First-principles data

Task: estimate the r2SCAN meta-GGA result for F diffusion along the Rh Σ5(001) twist GB (fcc) (remark: this method missed its lab check).
Answer: relative energy of substitutional F, referenced to the most stable F state there 0.00 eV, E(F_Rh + V_Rh pair) − E(most stable F state there) 0.67 eV and E(F_i) − E(most stable F state there) 0.63 eV